DFT results

WMoP2I2 (space group Pmc2_1), at p = 4 GPa
functional: r²SCAN+D3(BJ)
length of lattice vector a: 3.379 Å
lattice parameter b: 12.06 Å
unit cell dimension c: 6.098 Å
mass density: 7.958 g/cm³
mean nearest-neighbour (NN) spacing: 2.515 Å
shortest W nearest-neighbour distance: 2.414 Å